First-principles data

Task: estimate the transition-state theory on r²SCAN+rVV10 (no better than guessing on published processes) result for the initial uptake of MoO2Cl2 after the inhibitor acetylacetone (enol) (100 Pa; a full layer wherever it stays) on W(110) (clean) vs. a-HfO2 (6.7 OH nm⁻²) (precursor pressure at the surface 10 Pa) (remark: this method missed its lab check on sticking probabilities; first steps on ideal surfaces, not a film's selectivity; one patch of a glass that a learned potential made; this approach missed its lab check on selectivity; uptake on HfO2 is rough; uptake on W(110) is rough).
Answer: log10 of the uptake selectivity for W(110) over HfO2 (ratio of rates) at 250 °C 3.5 and log10 of the uptake selectivity for W(110) over HfO2 (ratio of rates) at 400 °C 2.8